4H-SiC, S(C), 4H polytype, charge +1, spin 1/2, on the hexagonal site of C, about Cs symmetry, nucleus: Si with 4 C at 1.88 to 1.90 Å, 2.72 Å from the atom with the most spin by DFT-HSE06 → net spin on the atom (in its Voronoi cell) 0.059 electrons, net p spin on the atom (in its PAW sphere) 0.004 electrons, net d spin on the atom (in its PAW sphere) 0.013 electrons
zinc-blende Si0.5Ge0.5, Ni(Si), an ordered alloy, charge -1, spin 1/2, about Cs symmetry, nucleus: Ge with 4 Si at 2.40 Å, 6.1 Å from the atom with the most spin, mean of 2 alike by DD-PBE0 on HSE06 geometries (remark: not the lowest state that a search found; not HSE06's ground state) → net spin on the atom (in its Voronoi cell) 0.023 electrons
ferroelectric orthorhombic HfO2, Si(Hf)–N(O) center, charge 0, spin 1/2, on the O site with 3 Hf at a mean 2.10 Å, about C1 symmetry, nucleus: Si with 4 O at 1.69 to 1.97 Å and 1 N at 1.83 Å, part of the defect, 1.83 Å from the atom with the most spin by PBEsol on HSE06 geometries (remark: this charge is never the stable one; the electron may be partly the host's own) → net spin on the atom (in its Voronoi cell) -0.010 electrons
hexagonal La2O3 in P-3m1, C on O's site, charge 0, spin 1, on the O site with 6 La at a mean 2.73 Å, about C2h symmetry, nucleus: La with 6 O at 2.34 to 2.74 Å and 1 C at 2.80 Å, 2.8 Å from the atom with the most spin, mean of 2 alike by DFT-HSE06 → net spin on the atom (in its Voronoi cell) 0.019 electrons, net s spin on the atom (in its PAW sphere) 0.001 electrons, net p spin on the atom (in its PAW sphere) 0.005 electrons, net d spin on the atom (in its PAW sphere) 0.003 electrons, net f spin on the atom (in its PAW sphere) 0.004 electrons